Computed values

## atomic Cl adsorbed on bare θ-TaN(0001), ending in Ta, coverage 1.12 per nm²
vdW-DF2 results
remark: the surface is metastable, as it has a lower form
shortest bond from adsorbate Cl to surface Ta: 2.60 Å